Simulation summary

1. Cs2HfCl2F4 (C2/m): r2SCAN+rVV10 shifted to the HSE06 gap refractive index n for 589 nm light polarised at 26° to the c axis 1.58, refractive index along the b axis at 589 nm 1.60, n(589 nm) at 23° from the a axis 1.66
2. K4Pu3ZrSe8 (R-3m): r2SCAN+rVV10 bare plasma frequency ωpl 0.65 eV, rms band velocity at the Fermi level 0.89 ×10⁵ m/s, ρ0 × λ 133 ×10⁻¹⁶ Ω m², ωp,min 0.38 eV, maximum Drude plasma frequency 0.74 eV, ρ × λ (best axis) 100 ×10⁻¹⁶ Ω m²
3. FeNi4Al5 (P4/mmm): DFT (r2SCAN) largest sphere-integrated spin magnetisation 2.29 μB
4. CaCu5-type GdFe5: DFT (r2SCAN) density of states at the Fermi level 0.72 per eV per atom
5. Mg6AgAu5 (Cmmm): DFT (r2SCAN) computed band gap including spin-orbit coupling 0.00 eV
6. Fe3Pd (P4/mmm): DFT (r2SCAN) density of states at the Fermi level 0.76 per eV per atom
7. Ca6Ag2Zn (Fmmm): DFT (r2SCAN) (remark: metallic, and in good metals electrons carry most of the heat) bulk/shear modulus ratio 1.88, longitudinal speed of sound 3.87 km/s, transverse elastic wave velocity vt 2.16 km/s, Debye-averaged speed of sound 2.40 km/s, Debye characteristic temperature 228 K, amorphous limit of the lattice thermal conductivity 0.46 W/mK
8. TiSbS4 (C2/m): r2SCAN+rVV10 Sb quadrupolar coupling magnitude 38.8 MHz, highest ν_NQR(Sb) 10.5 MHz